Al at the (10-13)[1-210] symmetric tilt grain boundary in hcp Ru, one solute atom per 0.67 nm² / DFT (PBEsol) (remark: the same calculation in r2SCAN missed its lab check) / ΔE_seg for the most stable segregation site, bulk Ru substitutional reference (negative = attractive) -0.55 eV
H-passivated GaN(0001), reaction In(CH3)3(g) + H* → In(CH3)2* + CH4(g) (exchange with a surface group; the molecule's C atom bonds to the surface group's H atom, and the rest of the molecule stays on the surface) at a surface Ga atom, H coverage of 3/4 monolayer, surface supercell of 1.05 nm² / transition-state theory on r²SCAN+rVV10 (remark: not checked against measurements; other bonds change too) / log10 of the reaction rate per free site in s⁻¹ from the gas at 1 Torr and 700 °C -3.9 / log10 of the reaction rate per free site in s⁻¹ from the gas at 1 Torr and 900 °C -3.2 / log10 of the reaction rate per free site in s⁻¹ from the gas at 1 Torr and 1100 °C -2.6
amorphous AlN, reaction Al-N + HBr → Al-Br + H-N of one molecule with one Al-N bond, at one 1.84 Å bond picked for a low transition state and for a low product, with the attacked Al bonded to 4 N, and the leaving N to 3 Al at angles of 104° and 120° to the bond / r²SCAN on r²SCAN+rVV10 geometries (remark: the same calculation in r2SCAN+rVV10 missed its lab check on reaction energies; a learned potential made the glass; other bonds change too; the search is unsure in glasses with a metal; the molecule falls apart with no barrier; the attacked bond doesn't fully break) / ΔE_rxn (vs. free molecule + empty glass, negative = favourable) -0.39 eV
amorphous indium gallium zinc oxide with an atomic ratio of In:Ga:Zn = 5:1:6, Zn atom (bonded to 5 O; 3.51 Å from the defect) at interstitial H (charge -1; as H on metal; nearest metals In at 1.9 Å, Zn at 1.9 Å, Zn at 3.0 Å, In at 3.1 Å and In at 3.3 Å) / r2SCAN meta-GGA (remark: not checked against measurements; a learned potential made the glass; usually not the lowest form at this charge; without the cell's charged background, about 0.2 eV higher per unit of positive charge; with the core hole its sign may differ) / initial-state contribution to the Zn 1s binding energy shift from the average over Zn atoms in the defect-free film 0.14 eV / initial-state Zn 1s core-level shift (CLS) from the same atom's binding energy in the pristine structure 0.04 eV
amorphous indium gallium zinc oxide with an atomic ratio of In:Ga:Zn = 3:1:1, O atom (bonded to 3 In and 1 Ga; to 2 In and 1 Ga without the defect; 2.85 Å from the defect) at an O vacancy (charge 0; the missing O was bonded to 3 In and 1 Ga; nearest metals In at 2.1 Å, In at 2.1 Å, Ga at 2.2 Å, In at 2.4 Å and In at 2.6 Å) / r2SCAN meta-GGA (remark: not checked against measurements; a learned potential made the glass; it may ionize in a larger cell; with the core hole its sign may differ) / initial-state contribution to the O 1s binding energy shift from the average over O atoms in the defect-free film 0.66 eV / initial-state O 1s core-level shift (CLS) from the same atom's binding energy in the pristine structure 0.46 eV
SiF₂I* dissociation into SiFI* and F* on the Si-terminated C49-TiSi₂(021) surface (a < c < b) / harmonic transition-state theory on rev-vdW-DF2 (remark: this method missed its lab check on barriers; a pose with a barely broken bond is lower) / lg(k_fwd/s⁻¹) at 200 °C 6.2 / lg(k_fwd/s⁻¹) at 300 °C 7.4 / lg(k_fwd/s⁻¹) at 400 °C 8.2
gas-phase reaction GaH2(NiPr2) → GaH2(NHiPr) + propene / transition-state theory on PBE0-D3(BJ) (remark: not checked against measurements) / log10 of the high-pressure-limit unimolecular rate constant k∞ in s⁻¹ at 200 °C -17.6 / log10 of the high-pressure-limit unimolecular rate constant k∞ in s⁻¹ at 300 °C -12.1 / log10 of the high-pressure-limit unimolecular rate constant k∞ in s⁻¹ at 400 °C -8.3
CF₄(a) → CF₃(a) + F(a) on the Ir(111) facet / harmonic transition-state theory on rev-vdW-DF2 (remark: this method missed its lab check on barriers) / lg(k_fwd/s⁻¹) at 200 °C -8.2 / lg(k_fwd/s⁻¹) at 300 °C -4.5 / lg(k_fwd/s⁻¹) at 400 °C -1.8 / 300 °C reverse rate constant per site at unit coverages, log10(k/s⁻¹) -5.5 / log10 of the reactive sticking probability at 300 °C -17.9